crystal & space group & method & hole mass (harmonic mean over directions) [m_e] \\
\hline
ordered Mg0.2Zn0.8O & R3m, rhombohedral & PBEsol+D3(BJ) & 0.538 \\